Computed values

Task: estimate the r2SCAN result for the (112) face of Ta2WRe4Al [I4/mmm].
Answer: work function 4.6 eV

Task: estimate the r2SCAN result for the (001) face of MnAlSi2 [P4/nmm] (no spin).
Answer: work function 4.8 eV

Q: What does r2SCAN give for the (110) face of ThOs2P2 [C2/c]?
A: The work function is 4.8 eV.

Q: What does r2SCAN give for the (01-12) face of silicon carbide [R-3m]?
A: The work function is 4.9 eV.
In the lab, SiC (hexagonal, P63mc) shows a work function of 4.4 eV (300 K).

Q: What does r2SCAN give for the (061) surface of HfIn [Cmcm]?
A: The work function is 4.4 eV.

Q: What does r2SCAN give for the (110) face of TiPt8 [I4/mmm]?
A: The work function is 5.4 eV.

Q: What does r2SCAN give for the (110) face of Cr2Al [I4/mmm]?
A: The work function is 4.8 eV.

Task: estimate the r2SCAN result for the (0001) face of Hf3In2C2 [R-3m].
Answer: work function 4.1 eV

Q: What does r2SCAN give for the (001) face of LuTiSi [P4/nmm]?
A: The work function is 2.9 eV.

Task: estimate the r2SCAN result for the (111) face of ThFe2B2 [Fddd] (no spin).
Answer: work function 2.9 eV

Q: What does r2SCAN give for the (212) face of ZrGaAl2 [P4/mmm]?
A: The work function is 4.2 eV.

Task: estimate the r2SCAN result for the (114) face of Ru2TiSb [I4/mmm].
Answer: work function 4.1 eV

Task: estimate the r2SCAN result for the (110) face of FeCo2B [Pnma].
Answer: work function 4.9 eV

Task: estimate the r2SCAN+rVV10 result for the (0001) face of Cs3Ga3C16 [P6/mmm].
Answer: work function 2.1 eV

Q: What does r2SCAN give for the (11-20) face of CaCu5-type ThCo5?
A: The work function is 3.8 eV.

Q: What does r2SCAN give for the (0001) surface of AgTcO3 [R-3c]?
A: The work function is 5.1 eV.